Computed values

Calculations on a 2D form of WNbS2Se2 [Pm] (N = 2 layers) with PBE+D3(BJ) yield a density of states within about 0.2 eV of the Fermi level of 0.428 states/eV per atom.

With DFT (PBEsol), we obtain for a (010)-oriented surface of Pd5PtSi3 [Amm2] (11.1 Å thick layer) a density of states within about 0.2 eV of the Fermi level of 0.270 states/eV per atom.

Calculations on a (11-20)-oriented surface of BiAu2In [P-6m2] (4.4 Å thick layer) with DFT (PBE) (remark: doubtful) yield a density of states within about 0.2 eV of the Fermi level of 0.688 states/eV per atom.

With DFT (PBE), we obtain for a (010)-oriented surface of NiPtGeSi [Pmc21] (17.6 Å thick layer) a density of states within about 0.2 eV of the Fermi level of 0.437 states/eV per atom.

Calculations on a 2D form of 1T-cobalt ditelluride (1L) with rev-vdW-DF2 yield a density of states within about 0.2 eV of the Fermi level of 0.609 states/eV per atom.

Calculations on CuCo [R-3m] with DFT (PBE) yield a density of states within about 0.2 eV of the Fermi level of 0.915 states/eV per atom, a mean Fermi velocity of 3.599 10⁵ m/s, a spin polarisation near the Fermi level of -63.00 % and a largest spin moment on one atom of 1.637 μB.

With r2SCAN meta-GGA, we obtain for a (001)-oriented surface of Zr2N [P42/mnm] (6.5 Å thick layer) a density of states within about 0.2 eV of the Fermi level of 0.801 states/eV per atom.

Calculations on a (100)-oriented surface of rhodium(IV) oxide (RhO2) [P42/mnm] (6.7 Å thick layer) with DFT (PBE) yield a density of states within about 0.2 eV of the Fermi level of 0.941 states/eV per atom.

Calculations on hafnium mononitride (HfN) [P63/mmc] with DFT-LDA yield a density of states within about 0.2 eV of the Fermi level of 0.264 states/eV per atom.

Calculations on a (11-20)-oriented surface of RuMo [P-6m2] (5.5 Å thick layer) with DFT (PBE) yield a density of states within about 0.2 eV of the Fermi level of 1.161 states/eV per atom.

With DFT (PBE), we obtain for Ti2ZrHfN4 [R-3m] a density of states within about 0.2 eV of the Fermi level of 0.386 states/eV per atom.

With DFT (PBEsol), we obtain for a (111) film of Fe3Ge (about 8 Å thick, with Pt for the outermost Fe) a density of states within about 0.2 eV of the Fermi level of 0.669 states/eV per atom, a spin polarisation near the Fermi level of -67.55 % and a largest spin moment on one atom of 2.253 μB.

With DFT (PBE), we obtain for a (100)-oriented surface of ordered PtGe0.5Si0.5 [Pmn21] (5.5 Å thick layer) a density of states within about 0.2 eV of the Fermi level of 0.474 states/eV per atom.

Calculations on a (100) film of AlCu (about 11 Å thick) with DFT (PBEsol) (remark: doubtful) yield a density of states within about 0.2 eV of the Fermi level of 0.361 states/eV per atom.

With r2SCAN meta-GGA, we obtain for a (111)-oriented surface of AuCu3-type Sn3Y [Pm-3m] (5.4 Å thick layer) a density of states within about 0.2 eV of the Fermi level of 0.552 states/eV per atom.

With PW91, we obtain for a (010)-oriented surface of alpha-elemental gallium (15.3 Å thick layer) (remark: doubtful) a density of states within about 0.2 eV of the Fermi level of 0.478 states/eV per atom.

Calculations on a (10-10)-oriented surface of Sn2CuAu [P-3m1] (14.7 Å thick layer) with DFT (PBEsol) yield a density of states within about 0.2 eV of the Fermi level of 0.439 states/eV per atom.

With DFT-LDA, we obtain for AlCoW [P3112] a density of states within about 0.2 eV of the Fermi level of 0.697 states/eV per atom.

With r2SCAN meta-GGA, we obtain for the (010) surface of ZrSn2 [Fddd] (12.1 Å film) a density of states within about 0.2 eV of the Fermi level of 0.492 states/eV per atom.

With DFT (PBEsol), we obtain for the (111) surface of Fe [Fm-3m] (7.9 Å film) a density of states within about 0.2 eV of the Fermi level of 1.411 states/eV per atom, a spin polarisation near the Fermi level of 9.27 % and a largest spin moment on one atom of 1.641 μB.

Calculations on a (0001)-oriented surface of Ir2Ru [P-3m1] (20.1 Å thick layer) with PW91 yield a density of states within about 0.2 eV of the Fermi level of 1.022 states/eV per atom.

Calculations on CuCo3 [I4/mmm] with DFT (PBEsol) yield a density of states within about 0.2 eV of the Fermi level of 1.292 states/eV per atom, a mean Fermi velocity of 2.406 10⁵ m/s, a spin polarisation near the Fermi level of -75.61 % and a largest spin moment on one atom of 1.651 μB.

Calculations on a (001) slab of manganese monophosphide (MnP) (thickness ≈ 9 Å, As substituted for the outermost P) with RPBE yield a density of states within about 0.2 eV of the Fermi level of 0.691 states/eV per atom, a spin polarisation near the Fermi level of -12.12 % and a largest spin moment on one atom of 2.566 μB.

Calculations on a (0001)-oriented surface of α-zirconium [P63/mmc] (10.2 Å thick layer) with DFT-LDA yield a density of states within about 0.2 eV of the Fermi level of 1.551 states/eV per atom.

With revPBE, we obtain for a (100)-oriented surface of NiCoIrSi6 [I4mm] (5.8 Å thick layer) a density of states within about 0.2 eV of the Fermi level of 0.393 states/eV per atom.

With DFT (PBEsol), we obtain for a (010)-oriented surface of Al3Cu4AgPt2 [Cm] (4.2 Å thick layer) (remark: doubtful) a density of states within about 0.2 eV of the Fermi level of 0.331 states/eV per atom.

Calculations on a (100)-oriented surface of AlNaSi [P4/nmm] (16.4 Å thick layer) with DFT (PBEsol) yield a density of states within about 0.2 eV of the Fermi level of 0.096 states/eV per atom.

Calculations on Fe2Co5 [C2/m] with DFT-LDA yield a density of states within about 0.2 eV of the Fermi level of 1.019 states/eV per atom, a spin polarisation near the Fermi level of -57.25 % and a largest spin moment on one atom of 2.537 μB.

With DFT (PBE), we obtain for a 2D form of TaCrSe4 [Pmn21] (N = 2 layers) a density of states within about 0.2 eV of the Fermi level of 0.288 states/eV per atom, a spin polarisation near the Fermi level of 12.66 % and a largest spin moment on one atom of 3.094 μB.

With DFT (PBEsol), we obtain for a (0001) slab of RhPt2 (slab thickness ca. 14 Å, Miller indices {111} in the underlying cubic lattice, Ni substitution at the outermost Pt positions) a density of states within about 0.2 eV of the Fermi level of 2.005 states/eV per atom, a spin polarisation near the Fermi level of -24.12 % and a largest spin moment on one atom of 0.883 μB.

With DFT-LDA, we obtain for a (010)-oriented surface of MoTi [Cmmm] (9.3 Å thick layer) a density of states within about 0.2 eV of the Fermi level of 1.058 states/eV per atom.

With DFT (PBE), we obtain for a (101)-oriented surface of Fe2KAs2 [I4/mmm] (7.2 Å thick layer) a density of states within about 0.2 eV of the Fermi level of 0.723 states/eV per atom, a spin polarisation near the Fermi level of -47.11 % and a largest spin moment on one atom of 2.280 μB.